First-principles data

Calculations on Ca4Cu3AgTe4F4 in I-42m with SOGGA yield an effective mass of electrons of 0.21 mₑ.
With TASK, we obtain for CdSiSb2 in I-42d, #122 an effective mass of electrons of 0.07 mₑ.